Relaxed structures from a DFT study of interstitial H near the interface of pseudomorphic Al0.25Ga0.75As on GaAs(001)

They can include metastable forms and reference structures, such as a clean host or a free molecule. Learned potentials proposed many of the starting structures, and made any amorphous part.

A periodic cell (Al12As96Ga84H, net moment 1 μB), relaxed in r2SCAN:
193
Lattice="11.3359 0 0 0 11.3359 0 0 0 34.0223" pbc="T T T"
As 1.405 1.425 0.71
As 7.072 1.425 0.713
As 4.245 4.263 0.712
As 9.911 4.265 0.711
As 1.401 7.096 0.719
As 7.073 7.092 0.71
As 4.242 9.932 0.711
As 9.911 9.933 0.711
Ga 2.825 0.01 2.129
Ga 8.493 0.01 2.129
Ga 5.659 2.844 2.131
Ga 11.327 2.844 2.128
Ga 2.825 5.677 2.129
Ga 8.493 5.678 2.129
Ga 5.659 8.511 2.128
Ga 11.324 8.515 2.133
As 4.245 1.423 3.543
As 9.914 1.423 3.542
As 1.41 4.258 3.543
As 7.079 4.258 3.543
As 4.246 7.091 3.543
As 9.912 7.091 3.544
As 1.41 9.928 3.544
As 7.078 9.926 3.542
Ga 5.663 0.005 4.957
Ga 11.331 0.006 4.958
Ga 2.829 2.839 4.957
Ga 8.497 2.84 4.957
Ga 5.663 5.674 4.958
Ga 11.331 5.674 4.958
Ga 2.829 8.508 4.957
Ga 8.496 8.508 4.958
As 1.415 1.419 6.372
As 7.083 1.42 6.371
As 4.249 4.253 6.371
As 9.917 4.253 6.371
As 1.415 7.088 6.372
As 7.083 7.087 6.372
As 4.249 9.921 6.371
As 9.917 9.921 6.372
Ga 2.833 0.001 7.786
Ga 8.501 0.002 7.786
Ga -0.001 2.835 7.785
Ga 5.667 2.836 7.787
Ga 2.833 5.669 7.786
Ga 8.501 5.67 7.786
Ga 5.667 8.503 7.785
Ga 11.335 8.504 7.787
As 4.252 1.415 9.201
As 9.921 1.415 9.199
As 1.419 4.248 9.198
As 7.087 4.25 9.201
As 4.254 7.083 9.198
As 9.921 7.083 9.201
As 1.419 9.917 9.201
As 7.087 9.917 9.199
Ga 2.836 2.831 10.616
Ga 8.506 2.832 10.614
Ga 0.003 5.663 10.613
Ga 5.671 5.667 10.615
Ga 2.84 8.499 10.613
Ga 8.504 8.5 10.615
Ga 0.003 11.334 10.615
Ga 5.671 11.333 10.614
As 1.422 1.412 12.031
As 7.091 1.411 12.026
As 4.256 4.246 12.028
As 9.926 4.245 12.029
As 1.427 7.074 12.023
As 7.09 7.08 12.031
As 4.258 9.913 12.029
As 9.924 9.914 12.029
Ga 0.005 2.827 13.447
Ga 5.675 2.827 13.439
Ga 2.841 5.661 13.446
Ga 8.51 5.662 13.443
Ga 0.012 8.49 13.432
Ga 5.675 8.497 13.447
Ga 2.841 11.328 13.443
Ga 8.507 11.331 13.444
As 1.427 9.899 14.85
As 4.262 1.409 14.854
As 9.925 1.408 14.861
As 1.427 4.241 14.862
As 7.095 4.239 14.854
As 4.26 7.076 14.862
As 9.937 7.076 14.85
As 7.095 9.912 14.861
Ga 2.846 2.82 16.273
Ga 8.508 2.826 16.278
Ga 0.009 5.659 16.275
Ga 5.682 5.656 16.269
Ga 2.844 8.492 16.278
Ga 8.528 8.495 16.264
Ga 0.007 11.31 16.259
Ga 5.676 11.332 16.274
As 1.431 1.376 17.666
As 7.093 1.406 17.696
As 4.267 4.239 17.685
As 9.931 4.24 17.69
As 1.424 7.075 17.694
As 7.122 7.068 17.666
As 4.265 9.911 17.688
As 9.93 9.912 17.696
Ga 0.011 2.784 19.067
Ga 5.678 2.824 19.112
Ga 2.849 5.654 19.099
Ga 8.518 5.66 19.111
Ga 0.01 8.492 19.113
Ga 5.718 8.494 19.065
Ga 2.842 11.319 19.11
Ga 8.511 11.328 19.117
As 4.257 1.403 20.529
As 9.929 1.411 20.532
As 1.431 4.184 20.471
As 7.101 4.242 20.529
As 4.316 7.077 20.468
As 9.925 7.087 20.544
As 1.421 9.907 20.543
As 7.095 9.906 20.531
Al 11.334 5.574 21.86
Al 5.681 5.662 21.939
Ga 2.932 8.505 21.872
Al 5.672 11.326 21.947
Al 0.003 0 21.962
Ga 2.842 2.82 21.951
Ga 8.512 2.831 21.959
Ga 8.499 8.501 21.976
As 1.724 6.772 23.064
As 1.408 1.423 23.377
As 7.072 1.422 23.367
As 4.298 4.213 23.36
As 9.922 4.265 23.378
As 7.069 7.085 23.378
As 4.247 9.925 23.378
As 9.86 9.988 23.385
H 0.737 7.775 24.023
Ga 2.821 0.014 24.8
Ga 8.461 0.041 24.808
Ga 5.683 2.821 24.796
Ga 11.328 2.842 24.801
Ga 2.913 5.592 24.806
Ga 8.492 5.685 24.802
Ga 5.661 8.511 24.802
Ga 11.127 8.724 25.015
As 4.237 1.432 26.222
As 9.9 1.44 26.228
As 1.404 4.269 26.217
As 7.074 4.264 26.221
As 4.231 7.103 26.22
As 7.065 9.935 26.229
As 9.842 7.104 26.29
As 1.413 10.001 26.296
Al 5.646 0.015 27.64
Ga 2.816 2.849 27.648
Al 5.652 5.684 27.635
Al 11.323 5.693 27.641
Al 11.314 0.058 27.68
Ga 8.488 2.857 27.651
Ga 2.812 8.514 27.659
Ga 8.441 8.522 27.695
As 7.067 1.428 29.058
As 1.398 1.456 29.09
As 4.241 4.269 29.057
As 9.911 4.276 29.062
As 1.397 7.096 29.069
As 7.036 7.093 29.091
As 4.237 9.937 29.065
As 9.901 9.944 29.069
Ga 2.817 0.018 30.484
Ga 8.484 0.019 30.488
Ga 5.655 2.848 30.478
Ga 11.32 2.869 30.5
Ga 2.822 5.681 30.483
Ga 8.486 5.684 30.484
Ga 5.635 8.52 30.502
Ga 11.317 8.521 30.485
As 4.239 1.432 31.9
As 9.904 1.436 31.904
As 1.407 4.275 31.913
As 7.072 4.261 31.9
As 4.227 7.098 31.913
As 9.903 7.101 31.902
As 1.403 9.933 31.902
As 7.07 9.934 31.905
Al 5.655 0.015 33.316
Al 11.322 0.015 33.313
Ga 2.823 2.847 33.322
Ga 8.487 2.847 33.324
Al 5.656 5.679 33.314
Al 11.322 5.688 33.32
Ga 2.814 8.515 33.328
Ga 8.488 8.516 33.322

A periodic cell (Al12As96Ga84H, net moment 1 μB), relaxed in r2SCAN:
193
Lattice="11.3359 0 0 0 11.3359 0 0 0 34.0223" pbc="T T T"
As 1.423 1.393 0.719
As 7.094 1.406 0.708
As 4.266 4.239 0.71
As 9.93 4.242 0.708
As 1.426 7.071 0.709
As 7.097 7.071 0.71
As 4.265 9.91 0.709
As 9.943 9.913 0.719
Ga 0.008 2.824 2.127
Ga 5.68 2.824 2.129
Ga 2.845 5.656 2.126
Ga 8.512 5.656 2.129
Ga 0.017 8.491 2.133
Ga 5.68 8.49 2.126
Ga 2.844 11.319 2.133
Ga 8.512 11.328 2.127
As 4.259 1.408 3.542
As 9.926 1.41 3.543
As 1.424 4.244 3.54
As 7.092 4.243 3.544
As 4.26 7.076 3.541
As 9.928 7.076 3.542
As 7.092 9.912 3.54
As 1.427 9.908 3.55
Ga 2.84 2.827 4.955
Ga 8.509 2.827 4.957
Ga 0.007 5.661 4.957
Ga 5.675 5.661 4.957
Ga 2.844 8.492 4.96
Ga 8.509 8.495 4.955
Ga 0.006 11.329 4.958
Ga 5.675 11.329 4.957
As 1.421 1.414 6.371
As 7.088 1.413 6.371
As 4.254 4.247 6.37
As 9.923 4.248 6.371
As 1.421 7.08 6.372
As 7.089 7.082 6.37
As 4.256 9.915 6.372
As 9.922 9.915 6.371
Ga 0.002 2.832 7.785
Ga 5.67 2.831 7.785
Ga 2.836 5.665 7.786
Ga 8.504 5.666 7.785
Ga 0.003 8.499 7.785
Ga 5.671 8.499 7.786
Ga 2.837 11.333 7.785
Ga 8.504 11.333 7.785
As 4.25 1.418 9.199
As 9.918 1.418 9.199
As 1.416 4.252 9.2
As 7.084 4.252 9.199
As 4.25 7.086 9.2
As 9.918 7.086 9.199
As 1.416 9.92 9.2
As 7.084 9.92 9.2
Ga 5.666 0.002 10.614
Ga 11.334 0.002 10.613
Ga 2.832 2.836 10.613
Ga 8.5 2.836 10.614
Ga 5.666 5.67 10.614
Ga 11.334 5.67 10.614
Ga 2.832 8.504 10.615
Ga 8.499 8.504 10.613
As 1.411 1.424 12.027
As 7.079 1.422 12.029
As 4.245 4.256 12.027
As 9.914 4.256 12.029
As 1.411 7.09 12.029
As 7.079 7.09 12.027
As 4.246 9.925 12.029
As 9.912 9.925 12.027
Ga 2.827 0.009 13.441
Ga 8.495 0.005 13.443
Ga 5.661 2.84 13.442
Ga 11.33 2.84 13.443
Ga 2.828 5.674 13.443
Ga 8.495 5.675 13.442
Ga 5.662 8.508 13.443
Ga 11.327 8.509 13.441
As 4.24 1.428 14.857
As 9.909 1.427 14.857
As 1.409 4.26 14.859
As 7.075 4.261 14.854
As 4.241 7.095 14.857
As 9.908 7.096 14.857
As 1.403 9.933 14.851
As 7.076 9.927 14.859
Ga 5.656 0.011 16.269
Ga 11.324 0.011 16.272
Ga 2.824 2.845 16.277
Ga 8.491 2.845 16.269
Ga 5.659 5.677 16.27
Ga 11.325 5.679 16.269
Ga 2.818 8.518 16.262
Ga 8.491 8.511 16.277
As 1.401 1.428 17.689
As 7.07 1.431 17.682
As 4.242 4.266 17.688
As 9.905 4.265 17.682
As 1.401 7.106 17.677
As 7.069 7.094 17.688
As 4.229 9.934 17.677
As 9.907 9.934 17.689
Ga 2.82 0.014 19.104
Ga 8.484 0.017 19.099
Ga 5.658 2.846 19.104
Ga 11.319 2.851 19.099
Ga 2.822 5.697 19.089
Ga 8.489 5.677 19.104
Ga 5.638 8.513 19.089
Ga 11.322 8.515 19.104
As 4.234 1.437 20.52
As 9.898 1.437 20.518
As 1.398 4.292 20.497
As 7.073 4.263 20.527
As 4.236 7.1 20.526
As 9.899 7.102 20.52
As 1.407 9.929 20.526
As 7.043 9.938 20.497
Al 5.646 0.013 21.935
Al 11.318 0.018 21.924
Ga 2.82 2.89 21.904
Al 5.655 5.681 21.941
Al 11.323 5.689 21.935
Ga 8.445 8.516 21.904
Ga 8.487 2.848 21.951
Ga 2.821 8.515 21.951
As 1.398 1.483 23.297
As 9.853 9.938 23.297
As 7.061 1.425 23.358
As 4.241 4.267 23.36
As 9.911 4.275 23.358
As 1.408 7.091 23.371
As 7.069 7.095 23.36
As 4.245 9.928 23.371
Ga 2.834 0.099 24.693
Ga 11.237 8.502 24.693
Ga 8.485 0.011 24.775
Ga 5.654 2.842 24.786
Ga 11.324 2.851 24.774
Ga 2.826 5.667 24.798
Ga 8.493 5.682 24.786
Ga 5.669 8.509 24.798
As 1.102 10.234 25.893
As 4.245 1.413 26.21
As 9.873 1.462 26.192
As 1.417 4.242 26.211
As 7.085 4.25 26.202
As 4.315 7.021 26.208
As 9.923 7.091 26.21
As 7.093 9.918 26.211
H 2.103 9.235 26.844
Al 11.256 0.08 27.631
Ga 2.838 2.83 27.639
Ga 8.483 2.853 27.627
Al 5.7 5.636 27.638
Al 0.012 5.663 27.626
Ga 8.506 8.498 27.639
Al 5.673 11.324 27.626
Ga 3.048 8.289 27.839
As 1.426 1.397 29.049
As 7.089 1.403 29.048
As 9.933 4.247 29.048
As 9.939 9.91 29.049
As 4.266 4.237 29.059
As 1.426 7.008 29.117
As 7.099 7.069 29.059
As 4.329 9.91 29.117
Ga 0.013 2.822 30.471
Ga 5.68 2.814 30.476
Ga 2.85 5.611 30.521
Ga 8.522 5.656 30.476
Ga 0.023 8.491 30.48
Ga 5.725 8.486 30.522
Ga 2.845 11.313 30.481
Ga 8.514 11.323 30.471
As 4.261 1.4 31.897
As 9.929 1.407 31.89
As 1.426 4.208 31.925
As 7.098 4.238 31.891
As 4.269 7.067 31.903
As 9.936 7.075 31.897
As 1.431 9.905 31.902
As 7.128 9.91 31.925
Ga 2.849 2.802 33.335
Ga 8.513 2.823 33.313
Al 0.013 5.653 33.312
Al 5.684 5.652 33.314
Ga 2.851 8.485 33.32
Ga 8.535 8.488 33.335
Al 0.009 11.327 33.309
Al 5.683 11.323 33.312

A periodic cell (Al12As96Ga84H, net moment 1 μB), relaxed in r2SCAN:
193
Lattice="11.3359 0 0 0 11.3359 0 0 0 34.0223" pbc="T T T"
As 1.401 1.431 0.711
As 7.072 1.427 0.709
As 4.243 4.276 0.721
As 9.909 4.263 0.709
As 1.401 7.096 0.71
As 7.059 7.092 0.72
As 4.24 9.935 0.71
As 9.905 9.935 0.711
Ga 2.821 0.013 2.127
Ga 8.49 0.013 2.13
Ga 5.658 2.845 2.128
Ga 11.322 2.845 2.13
Ga 2.822 5.687 2.134
Ga 8.49 5.678 2.128
Ga 5.649 8.514 2.134
Ga 11.322 8.515 2.127
As 4.243 1.425 3.542
As 9.91 1.426 3.545
As 1.407 4.261 3.543
As 7.076 4.26 3.544
As 9.91 7.093 3.542
As 1.406 9.929 3.542
As 7.074 9.929 3.543
As 4.239 7.097 3.551
Ga 5.659 0.008 4.958
Ga 11.328 0.008 4.958
Ga 2.826 2.842 4.956
Ga 8.493 2.842 4.959
Ga 5.66 5.676 4.959
Ga 11.327 5.676 4.958
Ga 2.822 8.513 4.961
Ga 8.493 8.51 4.956
As 1.412 1.422 6.371
As 7.079 1.422 6.372
As 4.246 4.255 6.372
As 9.914 4.256 6.372
As 1.41 7.09 6.373
As 7.08 7.09 6.372
As 4.245 9.925 6.373
As 9.913 9.923 6.371
Ga 2.83 0.005 7.787
Ga 8.498 0.004 7.786
Ga 5.664 2.838 7.787
Ga 11.332 2.838 7.786
Ga 2.829 5.672 7.786
Ga 8.498 5.672 7.787
Ga 5.664 8.506 7.786
Ga 11.331 8.506 7.787
As 4.25 1.418 9.201
As 9.918 1.418 9.2
As 1.416 4.252 9.2
As 7.084 4.252 9.2
As 4.25 7.086 9.201
As 9.918 7.085 9.201
As 1.416 9.92 9.201
As 7.084 9.92 9.2
Ga 0 0 10.615
Ga 5.668 0 10.615
Ga 2.834 2.833 10.614
Ga 8.502 2.834 10.616
Ga 0 5.668 10.615
Ga 5.668 5.667 10.615
Ga 2.834 8.502 10.616
Ga 8.502 8.502 10.614
As 1.42 1.413 12.029
As 7.087 1.413 12.03
As 4.254 4.246 12.028
As 9.922 4.248 12.03
As 1.42 7.081 12.03
As 7.089 7.081 12.028
As 4.254 9.916 12.03
As 9.922 9.915 12.029
Ga 0.005 2.83 13.443
Ga 5.671 2.829 13.445
Ga 2.838 5.661 13.442
Ga 8.506 5.665 13.445
Ga 0.003 8.498 13.444
Ga 5.675 8.497 13.442
Ga 2.838 11.332 13.444
Ga 8.506 11.331 13.443
As 4.257 1.411 14.86
As 9.926 1.41 14.855
As 1.425 4.242 14.858
As 7.092 4.244 14.858
As 4.262 7.074 14.852
As 9.925 7.079 14.86
As 1.424 9.911 14.858
As 7.093 9.91 14.858
Ga 2.841 2.826 16.278
Ga 8.51 2.825 16.27
Ga 0.009 5.66 16.27
Ga 5.677 5.659 16.273
Ga 2.847 8.488 16.263
Ga 8.51 8.495 16.278
Ga 0.007 11.329 16.271
Ga 5.676 11.327 16.27
As 1.423 1.404 17.69
As 7.096 1.405 17.683
As 4.264 4.242 17.691
As 9.931 4.24 17.683
As 1.436 7.072 17.679
As 7.094 7.072 17.691
As 4.264 9.9 17.679
As 9.932 9.913 17.69
Ga 0.007 2.824 19.105
Ga 5.682 2.819 19.1
Ga 2.845 5.657 19.105
Ga 8.517 5.654 19.1
Ga 0.027 8.493 19.09
Ga 5.679 8.491 19.105
Ga 2.843 11.309 19.09
Ga 8.512 11.329 19.105
As 4.267 1.378 20.498
As 9.928 1.407 20.528
As 1.431 4.233 20.522
As 7.103 4.233 20.519
As 4.258 7.077 20.527
As 9.958 7.069 20.498
As 1.429 9.906 20.527
As 7.102 9.904 20.522
Ga 2.845 2.78 21.905
Al 0.019 5.658 21.936
Al 5.683 5.652 21.925
Ga 8.556 8.491 21.905
Al 0.01 11.325 21.943
Al 5.678 11.317 21.936
Ga 8.514 2.822 21.952
Ga 2.844 8.491 21.952
As 4.268 4.187 23.297
As 7.149 7.068 23.297
As 1.424 1.403 23.361
As 7.09 1.395 23.36
As 9.94 4.245 23.36
As 1.421 7.078 23.372
As 4.258 9.915 23.372
As 9.933 9.912 23.361
Ga 2.832 5.571 24.694
Ga 5.765 8.504 24.694
Ga 2.839 0.003 24.799
Ga 0.011 2.828 24.787
Ga 5.677 2.819 24.776
Ga 8.517 5.659 24.776
Ga 11.332 8.496 24.799
Ga 8.508 11.324 24.787
As 4.564 6.771 25.892
As 4.248 1.428 26.212
As 9.915 1.42 26.203
As 7.128 4.208 26.193
As 1.421 4.257 26.211
As 9.908 7.088 26.212
As 7.078 9.915 26.211
As 1.35 9.986 26.209
H 3.566 7.773 26.842
Al 5.654 0.007 27.627
Al 11.301 0.035 27.639
Ga 2.828 2.84 27.64
Ga 8.518 2.818 27.628
Al 5.745 5.591 27.632
Al 11.329 5.682 27.627
Ga 8.495 8.508 27.64
Ga 2.619 8.717 27.839
As 7.069 1.423 29.049
As 9.913 4.267 29.049
As 1.399 1.433 29.06
As 4.24 4.273 29.05
As 1.337 7.096 29.118
As 7.062 7.096 29.05
As 9.902 9.936 29.06
As 4.24 9.999 29.118
Ga 8.48 0.014 30.477
Ga 2.816 0.059 30.523
Ga 5.653 2.847 30.473
Ga 11.322 2.856 30.477
Ga 2.821 5.692 30.482
Ga 8.488 5.682 30.473
Ga 5.643 8.514 30.482
Ga 11.277 8.519 30.523
As 9.904 1.431 31.892
As 4.24 1.462 31.927
As 1.405 4.27 31.898
As 7.073 4.262 31.891
As 4.235 7.1 31.904
As 9.873 7.096 31.926
As 1.397 9.938 31.904
As 7.066 9.931 31.898
Al 5.653 0.016 33.313
Al 11.318 0.018 33.316
Ga 8.489 2.846 33.314
Ga 2.817 2.869 33.336
Al 5.657 5.679 33.31
Al 11.319 5.683 33.313
Ga 2.815 8.52 33.321
Ga 8.467 8.518 33.336

A periodic cell (Al12As96Ga84H, charge +1), relaxed in r2SCAN:
193
Lattice="11.3359 0 0 0 11.3359 0 0 0 34.0223" pbc="T T T"
As 1.409 1.42 0.711
As 7.077 1.42 0.713
As 4.249 4.259 0.711
As 9.916 4.26 0.711
As 1.407 7.09 0.716
As 7.077 7.088 0.711
As 4.248 9.928 0.711
As 9.916 9.928 0.711
Ga 2.829 0.005 2.133
Ga 8.497 0.006 2.133
Ga 5.663 2.84 2.133
Ga 11.331 2.84 2.132
Ga 2.83 5.673 2.133
Ga 8.497 5.674 2.133
Ga 5.663 8.507 2.132
Ga 11.33 8.509 2.135
As 4.248 1.42 3.543
As 9.916 1.421 3.543
As 1.413 4.255 3.543
As 7.081 4.256 3.543
As 4.248 7.088 3.543
As 9.915 7.089 3.544
As 1.413 9.924 3.544
As 7.081 9.923 3.543
Ga 5.665 0.003 4.959
Ga 11.333 0.004 4.96
Ga 2.831 2.837 4.958
Ga 8.499 2.838 4.958
Ga 5.665 5.672 4.959
Ga 11.333 5.672 4.959
Ga 2.831 8.505 4.958
Ga 8.499 8.506 4.959
As 1.416 1.419 6.371
As 7.084 1.419 6.371
As 4.25 4.253 6.371
As 9.918 4.253 6.371
As 1.416 7.087 6.371
As 7.084 7.087 6.371
As 4.25 9.921 6.371
As 9.918 9.921 6.371
Ga 2.833 0.002 7.785
Ga 8.501 0.001 7.785
Ga -0.001 2.835 7.785
Ga 5.667 2.835 7.785
Ga 2.833 5.669 7.785
Ga 8.501 5.669 7.785
Ga -0.001 8.504 7.785
Ga 5.668 8.503 7.785
As 4.252 1.417 9.2
As 9.92 1.417 9.2
As 1.418 4.25 9.199
As 7.086 4.251 9.2
As 4.253 7.085 9.199
As 9.92 7.085 9.2
As 1.418 9.919 9.2
As 7.086 9.919 9.2
Ga 0.002 -0.001 10.612
Ga 5.669 -0.001 10.611
Ga 2.835 2.833 10.612
Ga 8.504 2.833 10.611
Ga 0.001 5.666 10.61
Ga 5.669 5.668 10.612
Ga 2.837 8.501 10.611
Ga 8.503 8.501 10.612
As 1.42 1.415 12.029
As 7.088 1.415 12.027
As 4.254 4.249 12.028
As 9.922 4.249 12.028
As 1.421 7.081 12.025
As 7.088 7.083 12.029
As 4.254 9.917 12.028
As 9.922 9.917 12.028
Ga 0.003 2.831 13.439
Ga 5.672 2.831 13.437
Ga 2.837 5.666 13.438
Ga 8.506 5.665 13.438
Ga 0.006 8.497 13.434
Ga 5.672 8.5 13.439
Ga 2.838 11.333 13.438
Ga 8.505 11.334 13.438
As 4.257 1.413 14.856
As 9.922 1.414 14.858
As 1.422 4.247 14.857
As 7.091 4.245 14.856
As 4.255 7.082 14.857
As 9.927 7.081 14.854
As 1.423 9.912 14.854
As 7.091 9.916 14.858
Ga 2.84 2.829 16.265
Ga 8.505 2.829 16.27
Ga 0.004 5.662 16.264
Ga 5.673 5.662 16.261
Ga 2.84 8.499 16.267
Ga 8.514 8.499 16.262
Ga 0.004 11.326 16.259
Ga 5.674 11.334 16.265
As 1.423 1.402 17.676
As 7.089 1.41 17.691
As 4.262 4.245 17.684
As 9.927 4.246 17.688
As 1.419 7.08 17.685
As 7.099 7.076 17.674
As 4.26 9.916 17.686
As 9.926 9.917 17.689
Ga 2.842 -0.001 19.094
Ga 0.002 2.808 19.082
Ga 5.674 2.828 19.099
Ga 2.841 5.663 19.083
Ga 8.503 5.66 19.094
Ga 0.005 8.497 19.094
Ga 5.697 8.502 19.076
Ga 8.508 11.331 19.102
As 4.256 1.411 20.524
As 9.924 1.411 20.532
As 1.434 4.217 20.497
As 7.095 4.243 20.524
As 4.288 7.074 20.49
As 9.914 7.09 20.523
As 1.418 9.919 20.522
As 7.092 9.914 20.528
Al 0.021 0.012 21.943
Ga 2.844 2.822 21.943
Ga 8.505 2.83 21.947
Al 11.291 5.589 21.864
Al 5.679 5.658 21.932
Ga 2.921 8.547 21.869
Al 5.673 11.335 21.937
Ga 8.481 8.48 21.95
As 1.638 6.867 23.145
As 1.409 1.43 23.371
As 7.075 1.421 23.364
As 4.288 4.221 23.36
As 9.915 4.252 23.378
As 7.062 7.083 23.372
As 4.259 9.932 23.378
As 9.872 9.967 23.351
H 0.772 7.751 24.049
Ga 2.834 0.03 24.776
Ga 8.464 0.039 24.811
Ga 5.679 2.822 24.803
Ga 11.329 2.838 24.801
Ga 2.913 5.591 24.832
Ga 8.471 5.665 24.777
Ga 5.664 8.509 24.802
Ga 11.019 8.814 25.119
As 4.241 1.425 26.223
As 9.909 1.432 26.226
As 1.408 4.255 26.221
As 7.079 4.255 26.223
As 4.245 7.099 26.223
As 7.072 9.927 26.225
As 9.85 7.062 26.273
As 1.444 9.978 26.273
Al 5.655 0.009 27.643
Al 5.66 5.674 27.642
Al 11.321 0.048 27.68
Ga 2.828 2.843 27.656
Ga 8.493 2.846 27.657
Al 0.01 5.674 27.658
Ga 2.83 8.488 27.68
Ga 8.45 8.522 27.7
As 1.413 1.44 29.082
As 7.072 1.421 29.059
As 4.249 4.263 29.06
As 9.916 4.266 29.061
As 1.402 7.088 29.078
As 7.053 7.081 29.084
As 4.246 9.932 29.064
As 9.913 9.936 29.068
Ga 2.827 0.008 30.494
Ga 8.489 0.014 30.493
Ga 5.662 2.841 30.487
Ga 11.326 2.853 30.5
Ga 2.832 5.67 30.494
Ga 8.496 5.675 30.494
Ga 5.649 8.513 30.502
Ga 11.323 8.515 30.498
As 4.245 1.426 31.901
As 9.909 1.428 31.903
As 1.413 4.261 31.909
As 7.079 4.255 31.901
As 4.238 7.092 31.909
As 9.909 7.094 31.904
As 1.411 9.927 31.904
As 7.078 9.927 31.903
Al 5.661 0.009 33.32
Al 11.328 0.01 33.319
Ga 2.829 2.84 33.33
Ga 8.494 2.842 33.33
Al 5.663 5.674 33.319
Al 11.329 5.679 33.322
Ga 2.824 8.509 33.333
Ga 8.493 8.51 33.33
